With DFT-r2SCAN, we obtain for an O atom (bonded to 1 In and 2 Zn; 2.81 Å from the defect) at an O vacancy (charge +2; the missing O was bonded to 3 In; nearest metals In at 2.4 Å, In at 2.6 Å, In at 2.9 Å, Zn at 3.1 Å and In at 4.0 Å) in amorphous InGaZnO4 of low density (4.75 g/cm³) (remark: such values missed their lab check; a learned potential made the glass) a ¹⁷O NMR quadrupolar coupling parameter C_Q of 6.56 MHz and a η_Q of 0.30.